Calculated properties

VO2 (I4_1/amd, No. 141); LDA+U, by the generalised Bloch theorem; spin-spiral stabilisation energy relative to the most stable collinear order (generalised Bloch theorem) 0.0 meV per magnetic atom
Ca4CoN4(310) slab (I4/m, No. 87); r2SCAN meta-GGA (remark: may be polar); surface energy per unit area 0.4 J/m²
SrMnGeO5 (C2/m, No. 12); r2SCAN+U; calculated E_gap 2.5 eV
LaMnC (P4/nmm, No. 129); r2SCAN+rVV10 (remark: the magnetic order is undecided); net magnetization 0.6 μB per atom
Ra4Bi2O9(10-2) slab (P-1, No. 2); r2SCAN meta-GGA (remark: may be polar); surface energy per unit area 0.8 J/m²
VBN2 (P6_3mc, No. 186); HSE06 hybrid DFT; calculated E_gap 1.4 eV
Sb2O (R-3m); r2SCAN+rVV10; formation energy from the elements -0.3 eV per atom
BaNi2Ge (Pmmn); r2SCAN meta-GGA; formation energy from the elements -0.4 eV per atom
La2MnIrN4 (C2/c, No. 15); r2SCAN meta-GGA; average volume per atom 14 Å3/atom
SrCa4O5 (I4/m); r2SCAN meta-GGA; formation energy from the elements -3.1 eV per atom
LaThFe4Ge3Si (Amm2); r2SCAN meta-GGA (remark: the magnetic order is undecided); net magnetization 0.0 μB per atom
MnAlSi (P4/nmm); r2SCAN, under hydrostatic pressure; bulk modulus B under hydrostatic conditions 186 GPa
In9C20F15 (P1, No. 1), spin polarization neglected; r2SCAN+rVV10; formation energy from the elements -1.3 eV per atom
Sr2CaSbN (P4/mmm); HSE06 with spin-orbit coupling; ΔEg (smallest vertical gap minus band gap, HSE06 with SOC) 0.00 eV; decrease in the HSE06 bandgap on including SOC 0.12 eV
Re2TcO6 (P-31m); r2SCAN+U; net magnetization 0.0 μB per atom
Ti3Co3GaGe2 (P-62m, No. 189); r2SCAN meta-GGA; net magnetization 0.0 μB per atom
Fe13Pt3 (Amm2); r2SCAN meta-GGA; formation energy from the elements -0.1 eV per atom
Cu3MnRh4O9 (P-6m2, No. 187); r2SCAN+U (remark: the magnetic order is undecided); net magnetization 0.0 μB per atom
Li4Ca7LaNi4N8 (P-4, No. 81); r2SCAN meta-GGA; theoretical density 3.58 g/cm^3; energy relative to competing phases 32 meV/atom; cohesive energy 4.19 eV per atom; electronic density of states at the Fermi level N(EF) 0.38 per eV per atom
BaCdPF(10-10) slab (P6_3mc, No. 186); r2SCAN meta-GGA; surface energy per unit area 0.5 J/m²
MoO (P-1, No. 2); r2SCAN meta-GGA; formation energy from the elements -1.5 eV per atom
ThFe2AlC (Cmcm, No. 63); r2SCAN meta-GGA; calculated E_gap 0.0 eV
CaBe5P4 (P2/m); diffusion Monte Carlo on cohesion (with LDA's fixed nodes, against r2SCAN); diffusion Monte Carlo correction to the cohesive energy -0.32 eV per atom
Sn(PO4)Cl (C2/c, No. 15); HSE06 hybrid DFT; calculated smallest direct band-gap energy Eg,dir 4.63 eV
Ca2SiO4 (Cm, No. 8); DD-RSH-CAM; calculated E_gap 7.8 eV
VCoPd5Te2 (I4mm, No. 107); r2SCAN meta-GGA; average volume per atom 18 Å3/atom
Re2Si (Pbam, No. 55); r2SCAN meta-GGA; formation energy from the elements -0.2 eV per atom
CdAlSbSe(11-20) slab (R3m, No. 160); r2SCAN+rVV10; VBM depth below vacuum 5.4 eV
Mo2O5 (P-1); r2SCAN+U; theoretical density 4.17 g/cm^3; energy relative to competing phases 34 meV/atom
LiFeCr4S8 (F-43m), (210) surface; r2SCAN meta-GGA; surface energy per unit area 0.8 J/m²
LiAl(SeO4)2 (P-4, No. 81); HSE06 hybrid DFT; calculated E_gap 6.1 eV
CoNi (P-6m2, No. 187); r2SCAN meta-GGA; formation energy from the elements 0.0 eV per atom